gas-phase dissociative ionization e⁻ + NHMe → NMe + H⁺ + 2 e⁻, parent molecule: methylaminyl radical / PBE0-D3(BJ)//ωB97X-D3(BJ) (remark: not checked against measurements) / thermochemical threshold energy at 0 K 17.14 eV
gas-phase dissociative ionization e⁻ + GeMe(OMe) → Ge(OMe)⁺ + CH3 + 2 e⁻ / PBE0-D3(BJ)//ωB97X-D3(BJ) (remark: not checked against measurements) / thermochemical threshold energy at 0 K 9.27 eV
the gas-phase dissociative ionization e⁻ + InMe(OMe)2 → InMe(OMe) + OCH3⁺ (rearranged) + 2 e⁻ / ωB97M-V//ωB97X-D3(BJ) (remark: not checked against measurements) / thermochemical threshold energy at 0 K 10.23 eV
appearance of Br⁺ from gaseous GaFBr under electron impact (co-products: GaF + 2 e⁻) / CCSD(T)//ωB97X-D3(BJ) (remark: not checked against measurements) / thermochemical threshold energy at 0 K 12.93 eV
gas-phase dissociative electron attachment e⁻ + AlMe3(PH3) → AlMe2(PH3)⁻ + CH3 / ωB97M-V//ωB97X-D3(BJ) (remark: not checked against measurements) / thermochemical threshold energy at 0 K 3.01 eV
Si(SH) + Cl⁻ channel of DEA to gaseous SiCl(SH) / B2GP-PLYP-D3(BJ)//ωB97X-D3(BJ) (remark: not checked against measurements) / thermochemical threshold energy at 0 K 0.78 eV
the gas-phase dissociative ionization e⁻ + Bi(OMe)3 → Bi(OMe)2⁺ + OCH3 + 2 e⁻ / CCSD(T)//ωB97X-D3(BJ) (remark: not checked against measurements) / thermochemical threshold energy at 0 K 9.94 eV
gas-phase ion-pair formation e⁻ + Ni(dmamp) → Ni⁻ + dmamp⁺ (rearranged) + e⁻, dmamp: 1-dimethylamino-2-methyl-2-propoxo / ωB97M-V//ωB97X-D3(BJ) (remark: not checked against measurements; the double hybrid and the other functionals disagree) / thermochemical threshold energy at 0 K 7.33 eV
dissociative electron capture by gaseous GeH<sub>2</sub>(NH<sub>2</sub>) to form the GeH<sub>2</sub>⁻ anion and neutral NH<sub>2</sub> / r²SCAN-D4//ωB97X-D3(BJ) (remark: not checked against measurements) / thermochemical threshold energy at 0 K 1.34 eV
gas-phase dissociative ionization e⁻ + SiCl3(NHtBu) → SiCl2(NHtBu)⁺ + Cl + 2 e⁻ / r²SCAN-D4//ωB97X-D3(BJ) (remark: not checked against measurements) / thermochemical threshold energy at 0 K 11.35 eV
gas-phase electron-impact dissociative ionization e + VO<sub>2</sub>Cl → VO<sub>2</sub>⁺ + Cl + 2e / PBE0-D3(BJ)//ωB97X-D3(BJ) (remark: not checked against measurements) / thermochemical threshold energy at 0 K 12.94 eV
gas-phase dissociative ionization e⁻ + c-C4H2F4 → C4HF4⁺ (SMILES FC1(F)[C]=CC1(F)F) (rearranged) + H + 2 e⁻, parent molecule: 3,3,4,4-tetrafluorocyclobutene / CCSD(T)//ωB97X-D3(BJ) / thermochemical threshold energy at 0 K 12.78 eV